| formula | symmetry | case | method | remark | result |
|---|---|---|---|---|---|
| reaction YOCl(g) → YCl(g) + O(g) | - | - | PBE0-D3(BJ)//ωB97X-D3(BJ) | not checked against measurements | bond dissociation energy at 0 K 6.66 eV |
| amorphous In-Ga-Zn oxide (In:Ga:Zn = 4:1:1) | - | O atom (bonded to 4 In; 2.59 Å from the defect) at an O vacancy holding one H (charge +1; as H on metal; the missing O was bonded to 3 In and 1 Ga; nearest metals In at 2.2 Å, In at 2.2 Å, In at 2.3 Å, Ga at 2.4 Å and In at 3.1 Å) | HSE06 on r2SCAN geometries | such values missed their lab check; a learned potential made the glass; the sign means little, as η is near 1 | quadrupole coupling C_Q of ¹⁷O 3.08 MHz |
| InGaZnO4 quenched into the amorphous state at 3 K ps⁻¹ | - | O atom (bonded to 1 In, 1 Ga and 2 Zn; 2.91 Å from the defect) at interstitial H (charge -1; as H on metal; nearest metals Zn at 1.6 Å, Zn at 1.8 Å, Ga at 3.0 Å, Zn at 3.4 Å and Zn at 3.4 Å) | DFT-r2SCAN | such values missed their lab check; a learned potential made the glass; usually not the lowest form at this charge; includes a lasting rearrangement of the glass | quadrupole coupling C_Q of ¹⁷O -2.75 MHz; field-gradient asymmetry η 0.71 |
| Ir(111) slab with a p(2×2) array of O adatoms in threefold fcc positions (¼ monolayer) | - | O atom (in OH; bonded to H, and to Ir of the surface; accepting an H bond from O) of reacted H2O2 (split into 2 × OH (on Ir)), θ = 0.98 nm⁻² | r2SCAN on r2SCAN+rVV10 geometries | other products may be lower | Bader charge of O (ground state) -1.09 e; Bader charge of O (with the core hole, counting its charge) -0.76 e; adsorbate's gain of Bader electrons with the core hole (which overstates the charge transfer) 0.53 |
| the reaction Al(CH3)2(Cp)* → Al(CH3)(Cp)* + CH3* on Al-terminated Al3Ta(110) | - | - | harmonic transition-state theory on RPBE//rev-vdW-DF2 | only an estimate, as no saddle converged | log10 of the forward rate constant in s⁻¹ (200 °C) 6.5; log10 of the forward rate constant in s⁻¹ (300 °C) 7.6; log10 of the forward rate constant in s⁻¹ (400 °C) 8.4; log10 of the backward rate constant in s⁻¹ (300 °C, per site at unit coverages) 6.4; log10 of the reaction probability per collision from the gas (300 °C) -10.7 |
| BN (boron nitride) | No. 216 | carbon atom occupying a nitrogen lattice site (C_N), charge 0, spin 1/2, about C3v symmetry, nucleus: B with 1 C at 1.56 Å and 3 N at 1.56 to 1.59 Å, 1.56 Å from the atom with the most spin, mean of 3 alike | PBEsol on HSE06 geometries | - | isotropic ¹¹B hyperfine coupling a -5.41 MHz; axial ¹¹B hyperfine coupling b (A∥ = a + 2b) 1.97 MHz; quadrupole coupling eQVzz/h of ¹¹B -1.46 MHz; net spin on the atom (in its Voronoi cell) 0.009 electrons |
| α-quartz SiO2(0001) with 9.7 geminal silanols per nm² | - | etch step (*O)2SiF2 + HCl(g) + H2O(g) → (*O)SiClF2 + *OH + H2O(g) (HCl breaking the Si-O back bond, with H2O as the proton's relay), 1.44 nm² cell | HSE06-D3(BJ)//r2SCAN+rVV10 | - | calculated gap of the thin slab with its surface states (before the step) 7.41 eV; highest occupied level of the slab (before the step, relative to vacuum) -9.10 eV; lowest unoccupied level of the slab (before the step, relative to vacuum) -1.69 eV; calculated gap of the thin slab with its surface states (after the step, with any gaseous product gone) 7.43 eV; highest occupied level of the slab (after the step, with any gaseous product gone, relative to vacuum) -9.09 eV; lowest unoccupied level of the slab (after the step, with any gaseous product gone, relative to vacuum) -1.65 eV |
| thermal ALD of Ru on Ru(0001) from Ru(cod)(CO)3, then O2 | - | doses: 10 Pa for 2 s then 100 Pa for 10 s, with 5 s purges, cod: 1,5-cyclooctadiene | a mean-field microkinetic model on optB88-vdW//rev-vdW-DF2 (worse than guessing on published processes) | this model missed its lab check; the model has no sink for the precursor's carbon, so any that stays limits growth; no growth of Ru, with solid RuO2 favoured; that may be false, as this functional puts deposition too far uphill | net Ru growth per cycle (100 °C) 0.00 atoms/nm²; net Ru growth per cycle (200 °C) 0.00 atoms/nm² |
| SiH2F* → SiH2* + F* on the Si-terminated CoSi2(111) surface | - | - | optB88-vdW//rev-vdW-DF2 | the same calculation in rev-vdW-DF2 missed its lab check | activation barrier from the adsorbed reactant 0.43 eV |
| the Σ65 (11 3 0)[001] symmetric tilt grain boundary in bcc Ta | - | - | DFT-r2SCAN | not checked against measurements | work of separation to the crystal's plain, relaxed faces 3.99 J/m²; work of cleaving the perfect crystal on the boundary's planes 5.52 J/m² |
| an extra Ir atom in amorphous Ta4N | - | relaxed from the largest voids, mean over sites | DFT-r2SCAN | a learned potential made the glass | Bader charge of Ir (at rest) -1.99 e; Bader volume of Ir (at rest) 21.9 Å³; magnetic moment of Ir (at rest) 0.0 μB; distance from Ir to its nearest atom (at rest) 2.51 Å |
| insertion channel of the gas-phase SiH2 + SiH(CH3)3 reaction leading to CH3Si(CH3)2SiH3 | - | - | transition-state theory with Eckart tunneling on ωB97M-V//ωB97X-D3(BJ) | this method missed its lab check on rates; in ωB97M-V at 300 °C it's limited by collisions, so only an upper bound; a lower saddle may exist; overstated, as the saddle lies below the reactants; may be far slower at low pressure | log10 of the rate constant in cm³ molecule⁻¹ s⁻¹ (100 °C, high-pressure limit) -9.3; log10 of the rate constant in cm³ molecule⁻¹ s⁻¹ (200 °C, high-pressure limit) -9.3; log10 of the rate constant in cm³ molecule⁻¹ s⁻¹ (300 °C, high-pressure limit) -9.3; log10 of the rate constant in cm³ molecule⁻¹ s⁻¹ (400 °C, high-pressure limit) -9.5 |